DFT results

A Si atom (bonded to 2 F, and to O and Ir of the surface) of intact adsorbed SiF2 on (2×2)-O_fcc/Ir(111) at θ_O = 0.25 (θ = 0.98 nm⁻²) was studied in r2SCAN+rVV10 (remark: a bond of the surface opens), where its shortest bond length Si-F equals 1.58 Å, its longest bond length Si-F equals 1.59 Å, its bond length Si-O (to the surface) equals 1.63 Å, its bond length Si-Ir (to the surface) equals 2.36 Å and its height above the adsorbate-free surface's top heavy atom equals 1.0 Å. A Si atom (in F3Si; bonded to 3 F, and to O and F of the surface) of reacted SiF4 (split into F3Si (on Al, F and O) and F (on Al)) on F-terminated amorphous Al2O3 (7.2 F nm⁻²) (θ = 0.90 nm⁻²) was studied in r2SCAN+rVV10 (remark: one small patch, and a learned potential made the glass; the surface is metastable, as it has a lower form; other products may be lower), where its shortest bond length Si-F equals 1.56 Å, its longest bond length Si-F equals 1.67 Å, its bond length Si-O (to the surface) equals 1.66 Å, its bond length Si-F (to the surface) equals 2.01 Å and its height above the adsorbate-free surface's top heavy atom equals -0.7 Å. Within r2SCAN+rVV10, a Si atom (in F3Si; bonded to 3 F, and to Si of the surface) of reacted SiF4 (split into F3Si (on Si) and F (on Si)) on bare (010) surface of NiSi (space group Pnma, b < a and b < c) (θ = 0.89 nm⁻²) (remark: the thin slab distorts; the surface is metastable, as it has a lower form; other products may be lower) is found to have a shortest bond length Si-F of 1.58 Å, a longest bond length Si-F of 1.59 Å, a bond length Si-Si (to the surface) of 2.33 Å and a height above the adsorbate-free surface's top heavy atom of 2.2 Å. Within r2SCAN+rVV10, a Si atom (bonded to 2 F, and to 2 Si of the surface) of intact adsorbed SiF2 on clean (100) surface of silicon with p(2×2) ordering of buckled dimers (θ = 0.85 nm⁻²) is found to have a shortest bond length Si-F of 1.59 Å, a longest bond length Si-F of 1.60 Å, a shortest bond length Si-Si (to the surface) of 2.39 Å, a longest bond length Si-Si (to the surface) of 2.42 Å and a height above the adsorbate-free surface's top heavy atom of 1.2 Å.